Calculated properties

r²SCAN+rVV10 gives Si3Ge2Sn (space group I-4m2) (-1.2% uniaxial strain along [001]) an atomic volume of 23 Å^3/atom.
PET-OMat-S (machine-learned potential) gives Ag2HgBr2I2 (space group P1) (-0.75% biaxial strain in the (010) plane) an atomic volume of 37 Å^3/atom.
optPBE-vdW gives CaPtCuSi2 (space group I-4m2) an atomic volume of 17 Å^3/atom.
PBEsol+U predicts that CaMoAsO6 (space group P312) has an atomic volume of 12 Å^3/atom.
DFT (r2SCAN) gives HfSc3Ta4Ga4 (space group I4mm) (-3% uniaxial strain along [100]) an atomic volume of 19 Å^3/atom.
PET-MAD-S 1.6 (machine-learned potential) predicts that NbMo5 (space group P2/m) has an atomic volume of 16 Å^3/atom.
PET-OMat-S (machine-learned potential) predicts that Ba2CoGe (space group Cm) has an atomic volume of 34 Å^3/atom.
DFT (r2SCAN) predicts that Co2NiRu5 (space group I4/mmm) has an atomic volume of 13 Å^3/atom.
PET-OMat-S (machine-learned potential) gives ordered Sn0.25Si0.75 (space group P-3m1) an atomic volume of 24 Å^3/atom.
DFT (r2SCAN) predicts that Cd3In3Bi3SeS2 (space group Cm) has an atomic volume of 32 Å^3/atom.
DFT (LDA) gives GaB2N2P (space group I-4m2) an atomic volume of 9 Å^3/atom.
HSE06+D3(BJ) gives Sc2CF2 (space group R-3m) an atomic volume of 13 Å^3/atom.